DFT results

Formula  Symmetry  System  Functional  Remark  Result
a-SiO2 (4.1 OH/nm²)  -  HfCl4 adsorbed on a full inhibitor layer of (dimethylamino)trimethylsilane (bound by SiMe3(NMe2) + H* → SiC3H9* + C2H7N; 2.8 per nm²), less one molecule per cell,, 1.45 nm² surface unit cell, gas-phase pressure of 10 Pa  transition-state theory on r²SCAN+rVV10  not checked against measurements; one patch of a glass that a learned potential made; the slab has a lower form; with estimated vibrations  log10 of the equilibrium fractional coverage by the intact molecule, ignoring reactions (250 °C) -4.4
non-crystalline InGaZnO4  -  In atom (neighbours O at 2.09, 2.17, 2.25, 2.26 and 2.50 Å; nearest metal Zn at 3.22 Å; 2.15 Å from the defect) with the most spin in its sphere at an O vacancy holding one H (charge 0; as H on metal; the missing O was bonded to 2 In, 1 Ga and 1 Zn; nearest metals In at 1.9 Å, In at 2.1 Å, Zn at 2.2 Å, Ga at 3.3 Å and Ga at 3.4 Å)  r²SCAN  not checked against measurements; a learned potential made the glass; it may ionize in a larger cell; this method's Ga and In couplings were 30 to 70% too small in two measured radicals; the isotropic part lacks core polarization; this form is never the stable one in HSE06  isotropic ¹¹⁵In hyperfine coupling 3571 MHz; principal ¹¹⁵In hyperfine value (smallest in size) 3493 MHz; principal ¹¹⁵In hyperfine value (middle in size) 3494 MHz; principal ¹¹⁵In hyperfine value (largest in size) 3725 MHz
gaseous BCl3(NMe3)  -  name: trichloro(trimethylamine)boron  PBE0-D3(BJ)//ωB97X-D3(BJ)  not checked against measurements  vertical ionization energy 9.75 eV; adiabatic ionization energy (the cation is in loosely held pieces) 8.60 eV
single Ga atom on suspended single-layer 1T-HfS2 with one V_S in the top face  -  transition state for permeation through the layer  r²SCAN+rVV10  -  height above the sheet's mid-plane -1.54 Å; Bader charge of Ga 0.20 e; shortest Ga-S distance 2.29 Å; shortest Ga-Hf distance 2.57 Å; deformation energy of the sheet 2.06 eV
wurtzite BeO  -  titanium substitutional on beryllium  r²SCAN with HSE06 band edges  this method missed its lab check on levels  zero phonon line (hole capture at charge 0) 5.57 eV; relaxation energy (hole capture at charge 0) 1.15 eV; mean phonon energy (hole capture at charge 0) 103 meV; lower bound on the Huang Rhys factor (hole capture at charge 0) 11.2; classical barrier to nonradiative capture (hole capture at charge 0) 4.23 eV; emission width at 300 K (hole capture at charge 0) 0.83 eV
polar Pca2₁ ZrO2 containing La on 6.25% of cation sites together with compensating O-site vacancies on 1.56% of O sites  -  zero external stress, single Zr30La2O63 SQS cell, lowest-lying free (unconstrained) switching path found, 32-f.u. cell  r²SCAN  not checked against measurements  switching barrier 29.1 meV per formula unit
TiN  Fm-3m  free-standing 1.83 nm thick (111) film, 15 atomic layers, both faces Ti-terminated, 300 K, current along [10-1]  r²SCAN  not checked against measurements; magnetic here, unlike the bulk, perhaps spuriously  ballistic conductance per width 14.6 G₀/nm; ballistic conductance per cross-sectional area 0.615 ×10¹⁵ S/m²; ratio to the bulk's ballistic conductance per area 0.489; ratio to the bulk's conductivity (at the same constant relaxation time) 0.265; share of the ballistic conductance in the majority spin channel 43 %
a-Al2O3 (7.2 OH/nm²)  -  MoCl5 adsorbed on a full inhibitor layer of butylsilane (bound by SiH3(nBu) + H* → SiC4H11* + H2; 2.7 per nm²), less one molecule per cell,, in-plane cell area 1.11 nm²  r²SCAN+rVV10  one patch of a glass that a learned potential made; the slab has a lower form  shortest distance from the molecule's Cl to the surface's H 2.43 Å; shortest distance from the molecule's Mo to the surface's O 2.17 Å; height of the precursor's Mo above the undisturbed layer's top heavy atom -0.3 Å; net Bader charge of the adsorbed molecule -0.16 e
gaseous Zr(NMe2)2⁻  -  doublet, anion of: bis(dimethylamido)zirconium  ωB97X-D3(BJ)  -  zero-point energy 4.395 eV
reaction IrH(CO)4(g) → Ir(s) + 7/4 C(s) + 2 CO2(g) + 1/4 CH4(g)  -  -  rev-vdW-DF2  this method missed its lab check, putting depositions too far uphill  electronic reaction energy -2.73 eV; reaction free energy with each gas at 1 bar (200 °C) -2.99 eV; reaction free energy with each gas at 1 bar (300 °C) -3.06 eV; reaction free energy with each gas at 1 bar (400 °C) -3.13 eV
alpha-GeSe  Pnma  hydrogen at an interstitial site, each chemical potential set to the energy per atom of the pure element  rev-vdW-DF2 with HSE06 band edges  not checked against measurements  formation energy with Fermi level in mid gap 0.82 eV; most stable charge with Fermi level in mid gap 1 e
Si2N2O layer on Si(001)  -  Si dangling bond (backed by three Si, a centre of the Pb family) near the interface, 0.9 Å on the Si side of interface 1, E_F − E_VBM(Si) = 0, against free H2 molecules  HSE  one site in one model; not checked against measurements  formation energy from the H-passivated site (charge +1) 0.84 eV; formation energy from the H-passivated site (charge 0) 0.97 eV; formation energy from the H-passivated site (charge -1) 2.07 eV
a-GaZnO (Ga:Zn = 1:5)  -  O atom (bonded to 1 Ga and 3 Zn; to 1 Ga and 2 Zn without the defect; 3.93 Å from the defect) at an O vacancy (charge +2; the missing O was bonded to 4 Zn; nearest metals Zn at 1.9 Å, Zn at 2.4 Å, Zn at 2.7 Å, Zn at 2.8 Å and Ga at 3.1 Å)  HSE06 on r²SCAN geometries  such values missed their lab check; a learned potential made the glass; includes a lasting rearrangement of the glass; the sign means little, as η is near 1  quadrupole coupling C_Q of ¹⁷O -3.00 MHz
isolated system of one neutral hydrogen atom and one neutral hafnium atom  -  lowest state found, head-on (180° c.m. scattering), c.m. energies  scalar-relativistic Hartree-Fock  not checked against measurements; lacks spin-orbit coupling, which matters here  distance of closest approach (at 1 eV) 1.316 Å; distance of closest approach (at 3 eV) 1.212 Å; distance of closest approach (at 10 eV) 1.006 Å; distance of closest approach (at 30 eV) 0.774 Å; distance of closest approach (at 100 eV) 0.542 Å
Rh  Fm-3m  constant hydrostatic P = 8 GPa, tension ∥ [100], other σ_ij relaxed, σ and ε referenced to the state under P alone  r²SCAN  run without spin, though a magnetic state lies lower at the highest stress; past the first instability in r2SCAN  transverse strain (along [010], at 27.5% tensile strain) -6.1 %; transverse strain (along [010], at 30% tensile strain) -6.4 %; transverse strain (along [010], at 32.5% tensile strain) -6.8 %; transverse strain (along [010], at 35% tensile strain) -7.1 %; transverse strain (along [010], at 37.5% tensile strain) -7.4 %; transverse strain (along [010], at 40% tensile strain) -7.6 %
Al on Ta's site in a stack of amorphous HfO2 between TaN(001) electrodes  -  in the electrode's outer plane at interface 1, at a site bonded to 5 N + 1 O, 8.0×10¹³ per cm²  LAK  one site in one model; only its sign was checked against measurements  shift of the electron barrier (positive if the effective work function rises) -0.05 eV
Co_3/ML-WS2 (ML = monolayer)  -  most stable flat-lying geometry  r²SCAN+rVV10  -  shortest Co-Co distance within the cluster 2.82 Å; shortest distance to a surface S atom 2.06 Å; net Bader charge on the cluster 1.21 e; net Hirshfeld spin moment on the cluster 3.3 μB; adhesion energy against the free cluster frozen in this shape (positive if bound) 4.37 eV
zinc-blende GaAs  -  complex of a nitrogen substitutional on arsenic and an arsenic-site vacancy, charge 0, spin 1/2, about C1 symmetry, nucleus: As with 4 Ga at 2.43 to 2.56 Å, 2.56 Å from the atom with the most spin  HSE  this charge is never the stable one; the isotropic part lacks core polarization; in a test radical the isotropic part was over 25% off the all-electron value  isotropic ⁷⁵As hyperfine coupling a 167 MHz; axial ⁷⁵As hyperfine coupling b (A∥ = a + 2b) 21.3 MHz
N on O's site in amorphous In-Ga oxide (In:Ga = 1:2)  -  at an O site originally bonded to Ga at 1.84 Å, Ga at 1.88 Å, In at 2.17 Å  HSE  a learned potential made the glass; not checked against measurements, and a related check on crystals missed; a single hole may be bound too weakly; one site in one model; includes a lasting rearrangement of the glass  transition level below conduction band (+1/0) 0.78 eV; transition level above valence band (+1/0) 1.98 eV
GaCl3 adsorbed on H-terminated Si(100)-(2×1) with one H per dimer atom  -  molecularly adsorbed at 0.85 per nm²  rev-vdW-DF2//r²SCAN+rVV10  not checked against measurements; counts from the monomer, though the vapour can be largely dimers; at best metastable, as a reacted form is lower in r2SCAN+rVV10  adsorption energy (negative if bound) -0.60 eV
isolated system of one neutral mercury atom and one neutral bismuth atom  -  unrestricted formalism, lowest electronic state obtained  scalar-relativistic MP2  unlike r2SCAN's  net number of unpaired spins (2.4 Å apart) 1
monoclinic HfO2  P21/c  Mg on Hf's site, charge -1, spin 1/2, about C1 symmetry, nucleus: Mg with 6 O at 2.02 to 2.25 Å, part of the defect, 2.17 Å from the atom with the most spin  PBEsol on HSE06 geometries  this charge is never the stable one  quadrupole coupling eQVzz/h of ²⁵Mg 3.82 MHz; net spin on the atom (in its Voronoi cell) -0.003 electrons
overall reaction MoF6(g) + (3/4) Si2H6(g) → Mo(s) + (3/2) SiF4(g) + (9/4) H2(g)  -  -  CCSD(T) with measured sublimation enthalpies  -  reaction enthalpy at 298 K -9.41 eV
CCO_ads on tungsten (110)  -  -  optB88-vdW//rev-vdW-DF2  the same calculation in rev-vdW-DF2 missed its lab check  formation energy (against CH4(g), H2O(g) and H2(g)) 1.75 eV
CCN* → CN* + C* on Al/Sc-terminated Al3Sc(111)  -  -  harmonic transition-state theory on optB88-vdW//rev-vdW-DF2  the same calculation in rev-vdW-DF2 missed its lab check on barriers  log10 of the forward rate constant in s⁻¹ (200 °C) -1.9; log10 of the forward rate constant in s⁻¹ (300 °C) 0.7; log10 of the forward rate constant in s⁻¹ (400 °C) 2.6
a 4-layer stack of BN in Ab Bc Ca Ab stacking  -  sites lettered from the bottom, anions in capitals, in an applied vertical field D/ε0, positive upward, atoms held fixed, steps are vacuum above minus below, without the applied field's own drop  rev-vdW-DF2  not checked against measurements  electrostatic potential step at 2 V/nm 2090.2 mV
CuAu I  -  at the r2SCAN equilibrium geometry  LAK + Boltzmann transport with a constant mean free path  the same calculation in r2SCAN missed its lab check; the lattice has imaginary phonons at 295 K in one or more functionals  apparent carrier density from the size of the mean Hall coefficient at 295 K 10.6 ×10²² cm⁻³; Hall mobility at 295 K per nm of mean free path 0.752 cm²/(V s)
amorphous In-Ga oxide (In:Ga = 3:1)  -  O atom (bonded to 3 In at 2.11 to 2.19 Å), defect-free, quenched sample 3  LAK on r²SCAN geometries  such values missed their lab check; a learned potential made the glass  quadrupole coupling C_Q of ¹⁷O 4.23 MHz
1,3-dimethylimidazol-2-ylidene adsorbed on amorphous Si3N4 with 4.3 NH2 and 4.3 NH per nm²  -  coverage 0.86 per nm², intact  RPBE-D3//r²SCAN+rVV10  not checked against measurements; one small patch, and a learned potential made the glass; the surface is metastable, as it has a lower form  adsorption energy (negative if bound) -0.89 eV
gas-phase dissociative electron attachment e⁻ + Hf(NH2)2(NMe2)2 → Hf(NH2)(NMe2)2⁻ + NH2  -  -  ωB97M-V//ωB97X-D3(BJ)  not checked against measurements  thermochemical threshold energy at 0 K 4.48 eV
3-layer stack of InSe in AbbA BccB AbbA stacking  -  stacking sequence read from the bottom up, capital letters denote anions  r²SCAN+rVV10  not checked against measurements  interlayer binding energy (per interface) 14.86 meV/Å²; electrostatic potential step (vacuum above minus below) 0.0 mV; out-of-plane 2D polarization (positive upward) 0.000 pC/m
reaction Ir(EtCp)(CO)2* → Ir(cyclo[C(CHCH3)CHCHCHCH])(CO)2* + H* on Ir(111)  -  -  rev-vdW-DF2  -  C-H distance in the transition state (breaking bond) 1.59 Å; magnitude of the transition state's imaginary frequency (rigid slab) 560 cm-1; net Bader charge on the adsorbate in the transition state -0.12 e; zero-point correction to the forward barrier -0.19 eV